HSE gives Ti on B's site in BN (F-43m) (charge -1, spin 1, about Td symmetry, nucleus: N with 4 B at 1.53 to 1.57 Å, 4.0 Å from the atom with the most spin, mean of 12 alike) an isotropic ¹⁴N hyperfine coupling a of 1.10 MHz, an axial ¹⁴N hyperfine coupling b (A∥ = a + 2b) of 0.12 MHz, a quadrupole coupling eQVzz/h of ¹⁴N of -0.57 MHz, a field-gradient asymmetry η of 0.03, a net spin on the atom (in its Voronoi cell) of 0.003 electrons and a net s spin on the atom (in its PAW sphere) of 0.001 electrons.
DD-PBE0 on HSE06 geometries predicts that Ge on Al's site next to S on N's site in wurtzite AlN (P63mc) (charge +1, spin 1/2, about Cs symmetry, nucleus: N with 3 Al at 1.89 to 1.91 Å and 1 Ge at 1.91 Å, 1.91 Å from the atom with the most spin) (remark: this charge is never the stable one) has an isotropic ¹⁴N hyperfine coupling a of 41.2 MHz, an axial ¹⁴N hyperfine coupling b (A∥ = a + 2b) of 4.50 MHz, a quadrupole coupling eQVzz/h of ¹⁴N of 1.74 MHz and a net spin on the atom (in its Voronoi cell) of 0.096 electrons.
r²SCAN on HSE06 geometries gives B on Ga's site next to Fe on Ga's site in wurtzite GaN (P63mc) (charge -1, spin 2, about C1 symmetry, nucleus: N with 3 Ga at 1.91 Å and 1 Fe at 2.06 Å, 2.06 Å from the atom with the most spin) (remark: in a test radical the isotropic part was over 25% off the all-electron value) an isotropic ¹⁴N hyperfine coupling a of 4.44 MHz and an axial ¹⁴N hyperfine coupling b (A∥ = a + 2b) of 0.69 MHz.